Computed values

According to GGA-PBEsol, Cl at the Ir Σ3 (112)[1-10] symmetric tilt GB (fcc) (A = 0.72 nm² per solute) (remark: the same calculation in r2SCAN missed its lab check) has a minimum segregation energy over all sites, relative to a substitutional site in bulk Ir (negative if bound) of -1.61 eV.
According to r²SCAN, interfacial Ni in the Ir(111)/Ti-TiN(111) coincidence interface (Ti-terminated TiN) (solute occupying the most compressed Ir site, one per 1.02 nm², surface cells matched 16:13, rotated by 13.9°, TiN strained 0.8% and 0.8%) (remark: not checked against measurements; an idealized interface, with no sites tried inside the TiN) has a segregation energy ΔE_seg from a bulk Ir substitutional site (negative if bound) of -0.25 eV.